Simulation summary

crystal  symmetry  case  theory  remark  ω_max(Γ) [cm-1]
Nb5VC6  P-3m1  -  PET-OMat-S (machine-learned potential)  without LO-TO splitting  632
ZnCd5SeS3Te2  Cm, monoclinic  under biaxial strain of -1% in the (010) plane  PET-OMAD-S (machine-learned potential)  without LO-TO splitting  295
MgZn2SSe2  Cmc21  -  PET-MAD-S 1.6 (machine-learned potential)  without LO-TO splitting  339
GaRuMg  Pmmm, orthorhombic  under biaxial strain of +0.8% in the (100) plane  vdW-DF-C09  without LO-TO splitting  329